Compound & Case & Method & Remark & Adsorption energy for molecular (undissociated) adsorption, negative if favorable [eV] \\
\hline
bare TiN(100) & WF6 adsorbed on a full inhibitor layer of acetic acid (bound by AcOH → C2H3O2* + ½ H2; 5.6 per nm²), less one molecule per cell,, 1.78 nm² cell & optB88-vdW//r²SCAN+rVV10 & not checked against measurements & -2.28 \\